Computed values

Formula  Case  Method  Remark  Quadrupole coupling C_Q of ¹⁷O [MHz]
a-In-Ga-O (cation ratio In:Ga = 2:1)  O atom (bonded to 2 In and 1 Ga; to 3 In and 1 Ga without the defect; 2.70 Å from the defect) at two interstitial H from a split H2 (charge 0; as one H on metal and a hydroxyl; the metals nearest to either H are In at 1.7 Å, Ga at 2.5 Å, In at 2.7 Å, In at 2.8 Å and In at 3.0 Å)  HSE06 on r²SCAN geometries  such values missed their lab check; a learned potential made the glass  3.71